DFT results

With optB88-vdW//rev-vdW-DF2, we obtain for the dissociation of adsorbed CH3CH(CH3)OH into adsorbed CH3C(CH3)OH and H on F-precovered Rh(111) (9.9 F atoms per nm²) (periodic surface cell of 1.01 square nanometres) (remark: the same calculation in rev-vdW-DF2 missed its lab check on clean surfaces' barriers; the barrier may be too high, as the path starts above the reactants' lowest state; any barrier to entering the layer is left out; only an estimate, as no saddle converged) an energy of the transition state relative to the gas-phase reactant of -0.46 eV.
With rev-vdW-DF2, we obtain for RuH2(PF3)4* dissociation to RuH(PF3)4* + H* on CO/Ru(0001) with 5.7 CO species/nm² (periodic surface cell of 1.59 square nanometres) (remark: this method missed its lab check on clean surfaces' barriers) an energy of the transition state relative to the gas-phase reactant of -1.64 eV.
With RPBE//rev-vdW-DF2, we obtain for the reaction MoO2(acac)2* → MoO2(acac)* + acac* on Mo(110) precovered with 9.1 NH per nm² (1.75 nm² cell, acac: acetylacetonate) (remark: the layer has a lower arrangement that the search missed; the barrier may be too high, as the path starts above the reactants' lowest state; the layer rearranges into a higher form than its reference, and a lower one may exist; any barrier to entering the layer is left out; only an estimate, as no saddle converged) an energy of the transition state relative to the gas-phase reactant of 1.34 eV.
With r²SCAN+rVV10//rev-vdW-DF2, we obtain for the reaction Ir(EtCp)(chd)* → Ir(EtCp)* + chd* on Ir(100) (chd: 1,3-cyclohexadiene) (remark: the same calculation in rev-vdW-DF2 missed its lab check; a much lower path may exist; DFT didn't follow the whole path) an energy of the transition state relative to the gas-phase reactant of 0.71 eV.